DFT results

At the PBE0-D3(BJ) level, gaseous La(NiPr2)3 shows a dipole moment of 0.03 D, a HOMO level of -5.06 eV, a theoretical E_LUMO − E_HOMO of 4.60 eV, a zero-point vibrational energy of 1518.5 kJ/mol, a standard entropy S° at 298 K of 812 J/(mol K) and a harmonic frequency of the strongest IR band of 3120 cm^-1.

According to scalar-relativistic r²SCAN, an isolated pair of neutral Mo and Pb atoms (lowest electronic state found, positive if the Pb end is positive) has a dipole moment with the atoms 0.4 Å apart of -3.39 D, a dipole moment with the atoms 0.45 Å apart of -2.37 D, a dipole moment with the atoms 0.5 Å apart of -5.27 D, a dipole moment with the atoms 0.6 Å apart of -5.91 D, a dipole moment with the atoms 0.7 Å apart of -5.35 D and a dipole moment with the atoms 0.8 Å apart of -5.01 D.

According to PBE0-D3(BJ), gaseous ZnH(vinyl) has a dipole moment of 0.44 D, a HOMO level of -7.65 eV, a theoretical E_LUMO − E_HOMO of 6.77 eV, a zero-point vibrational energy of 125.5 kJ/mol, a standard entropy S° at 298 K of 286 J/(mol K) and a harmonic frequency of the strongest IR band of 1959 cm^-1.

According to PBE0-D3(BJ), gaseous Ga(OH) has a dipole moment of 1.39 D, a HOMO level of -7.16 eV, a theoretical E_LUMO − E_HOMO of 5.98 eV, a zero-point vibrational energy of 30.0 kJ/mol, a standard entropy S° at 298 K of 247 J/(mol K) and a harmonic frequency of the strongest IR band of 633 cm^-1.

At the ωB97M-V without VV10//ωB97X-D3(BJ) level, gaseous Sn(O)Me2 (name: dimethyloxotin) shows a dipole moment of 5.65 D.

According to scalar-relativistic r²SCAN, an isolated pair of neutral Sr and Ag atoms (lowest electronic state found, positive if the Ag end is positive) has a dipole moment with the atoms 2.2 Å apart of -1.82 D, a dipole moment with the atoms 2.4 Å apart of -2.10 D and a dipole moment with the atoms 2.6 Å apart of -2.44 D.

At the ωB97X-D3(BJ) level, gaseous Zr(HCOO)F3 shows a dipole moment of 2.90 D.